Simulation summary

At the vdW-DF-cx level, orthorhombic LaYAl<sub>2</sub>O<sub>6</sub> [Imm2] (remark: doubtful) shows a hole mass (harmonic mean over directions) of 1.047 m_e.

At the GLLB-SC level, ilmenite-type CaSnO<sub>3</sub> (+1.5% shear strain between [0001] and [1-100]) (remark: doubtful) shows a hole mass (harmonic mean over directions) of 2.665 m_e.

According to TASK, TeSe3O [P1] (+3% biaxial strain in the (001) plane, other dimensions held) has a hole mass (harmonic mean over directions) of 0.859 m_e.

According to MVS, tetragonal Cs<sub>2</sub>Rb<sub>2</sub>Mg<sub>4</sub>Sb<sub>3</sub>As [I4mm] has a hole mass (harmonic mean over directions) of 0.615 m_e.

According to HSE06+D3, hexagonal Kr [P6<sub>3</sub>/mmc] (+2% uniaxial strain along [1-100]) (remark: doubtful) has a hole mass (harmonic mean over directions) of 3.148 m_e.

At the SCAN+rVV10 level, rhombohedral NaYbO<sub>2</sub> [R-3m] (remark: doubtful) shows a hole mass (harmonic mean over directions) of 0.949 m_e.

According to HSE06+D3, α-CF<sub>4</sub> [C2/c] (remark: doubtful) has a hole mass (harmonic mean over directions) of 9.071 m_e.

At the r²SCAN level, InGaS2 [P3m1] shows a hole mass (harmonic mean over directions) of 0.459 m_e.

At the WC level, tetragonal CsCu<sub>2</sub>P [I4<sub>1</sub>/amd] (at 2 GPa) shows a hole mass (harmonic mean over directions) of 0.732 m_e.

According to r²SCAN+D3(BJ), monoclinic C<sub>10</sub>H<sub>8</sub>N<sub>6</sub> [P2<sub>1</sub>] (at 1.5 GPa) (remark: doubtful) has a hole mass (harmonic mean over directions) of 4.774 m_e.

At the GGA-PBEsol level, monoclinic Lu<sub>2</sub>ScNbO<sub>7</sub> [Cm] shows a hole mass (harmonic mean over directions) of 1.757 m_e.

According to GGA-PBEsol, wolframite-type GaTaO<sub>4</sub> (+3% biaxial strain in the (001) plane, other dimensions held) (remark: doubtful) has a hole mass (harmonic mean over directions) of 2.465 m_e.